DFT results

Within r2SCAN+rVV10, AgTh4Se3 [I4/mmm] is found to have a ΔHf of -1.3 eV per atom.